ZrCp(NMe2)3 adsorbed on bare amorphous InGaZnO4, coverage 0.86 per nm², intact
functional: rev-vdW-DF2//r2SCAN+rVV10
remark: not checked against measurements; one small patch, and a learned potential made the glass; at best metastable, as a reacted form is lower in r2SCAN+rVV10
Ead (negative values indicate attraction to the surface): -3.05 eV

quartz (silica) [P3_221, No. 154], Re-on-Si substitution (ReSi)
functional: r2SCAN meta-GGA
remark: the spin is unsure
μ_Re in the PAW sphere at defect charge state q = +1: 1.49 μB
μ_Re in the PAW sphere at defect charge state q = 0: 0.82 μB
μ_Re in the PAW sphere at defect charge state q = -1: 1.65 μB
μ_Re in the PAW sphere at defect charge state q = -2: 2.29 μB